| crystal | symmetry | case | method | remark | result | expt. |
|---|---|---|---|---|---|---|
| ZrMoN<sub>2</sub> | P-6m2, hexagonal | - | PET-MAD-S 1.6 (machine-learned potential) | - | bulk modulus 217 GPa | - |
| MoN | P6<sub>3</sub>/mmc, hexagonal | S dopant on a N site (SN), on 1 of 16 sublattice sites | r²SCAN | - | density of states within about 0.4 eV of the Fermi level 0.423 states/eV per atom | - |
| ordered W<sub>0.5</sub>Mo<sub>0.5</sub>Si<sub>2</sub> | - | slab model of the (100) surface, ~8 Å thick ({001} of the parent tetragonal lattice), outermost Si replaced by Al | optB86b-vdW | - | work function 3.45 eV | - |
| Sn<sub>3</sub>N<sub>4</sub> | I4<sub>1</sub>/amd, tetragonal | Sb dopant on a Sn site (SbSn) (4-fold site), on 1 of 12 sublattice sites | GGA-PBE | - | theoretical gap between filled and empty levels 0.000 eV | - |
| Ca2PbO4 | Pbam | (010) surface, 19.8 Å film | r²SCAN+rVV10 | - | surface energy 1.40 J/m2 | - |
| MoMn | Cmmm | (100) surface, 10.9 Å film | GGA-PBEsol | - | net moment 0.90 μB/atom | - |
| Pd<sub>3</sub>Li (111) surface | Pm-3m, cubic | 4.5-Å-thick slab | r²SCAN | - | work function 4.75 eV | - |
| ordered Hf<sub>0.5</sub>Zr<sub>0.5</sub>C | R-3m, rhombohedral | neutral Zr vacancy defect (VZr), vs. pure elements, 28 atoms/cell | DFT-LDA | doubtful: it includes the strain energy of another functional's geometry | defect formation energy 9.91 eV | - |
| rhombohedral Bi (0001) surface | R-3m, rhombohedral | 3.9-Å-thick slab | GGA-PBE | doubtful: it includes the strain energy of another functional's geometry | surface energy 0.12 J/m2 | Bi (phase not stated): mean surface energy 0.55 J/m² (523 K) |
| Ba<sub>2</sub>TiSnO<sub>6</sub> | Amm2, orthorhombic | neutral O vacancy defect (VO) (next to 2 Sn), 30-atom simulation cell | GGA-PBEsol | - | theoretical widest gap near the Fermi level 0.660 eV; theoretical gap between filled and empty levels 0.660 eV | - |
| Pb<sub>6</sub>S<sub>5</sub>Se (100) surface | C2/m, monoclinic | 19.2-Å-thick slab | LAK | doubtful: it includes the strain energy of another functional's geometry | surface energy 0.39 J/m2 | - |
| TiGeSi | C2/c | (001) surface, 8.7 Å film | GGA-PBE | - | mean distance to the nearest neighbour 2.537 Å; distance between the film's outermost nuclei 6.953 Å; shortest distance between two atoms 2.445 Å | - |